DFT results

When BaLa₂O₂ in I4/mmm, no. 139 is calculated with BLYP (remark: doubtful: it relaxed to a cell whose proportions differ from the given one's by over 8%), the lowest zone-center optical phonon frequency (negative if imaginary) is 30.53 1/cm.

When AlB2-type ScZn₂ is calculated with HSE12s, the lowest zone-center optical phonon frequency (negative if imaginary) is 113.5 1/cm.

We ran PBEsol on GaAl₄N₂P₃ in I4̄m2, no. 119 ((001)-plane biaxial strain: -3.6%, cell clamped out of plane) and found that its E_strained − E_unstrained is 37.70 meV/atom and its average in-plane stress (tensile positive) is -11.47 GPa.

We ran r²SCAN+D3(BJ)-ATM on orthorhombic Bi₂S₃ (+1.5% biaxial strain parallel to (100)) and found that its E_strained − E_unstrained is 2.882 meV/atom and its average in-plane stress (tensile positive) is 1.216 GPa.